| formula | case | method | remark | result |
|---|---|---|---|---|
| free-standing ZrO₂ slab (parent phase: polar orthorhombic Pca21, orientation: (111), cation layers: 5) | polar axis along c, 1 HCl adsorbed on each surface per 46 Å² cell | r2SCAN+rVV10 | not checked against measurements; it may have no barrier to the lower form; only metastable | mean bond length of Cl bound to 1 cation (at the polarization's negative face) 2.47 Å; mean Bader charge of Cl bound to 1 cation (at the polarization's negative face) -0.67 e; average bond length of 2-fold coordinated O at the negative polar surface 2.00 Å; mean Bader charge qB of oxygen with 2 cation neighbours at the negatively polarised face -1.26 e; average bond length of 3-fold coordinated O at the negative polar surface 2.13 Å; mean Bader charge qB of oxygen with 3 cation neighbours at the negatively polarised face -1.32 e |
| free-standing HfO₂ slab (parent phase: polar orthorhombic Pca21, orientation: (010), cation layers: 6) | polar axis along c, 1 HCl adsorbed on each surface per 26 Å² cell | r2SCAN+rVV10 | not checked against measurements | average bond length d_avg of Cl at the surface (cation coordination number 1) 2.44 Å; Bader charge averaged over surface Cl atoms with 1 cation–Cl bond -0.67 e; average metal–oxygen bond distance for surface O bonded to 2 cations 1.97 Å; mean Bader charge of 2-coordinate oxygen at the surface -1.21 e; average metal–oxygen bond distance for surface O bonded to 4 cations 2.19 Å; mean Bader charge of 4-coordinate oxygen at the surface -1.35 e |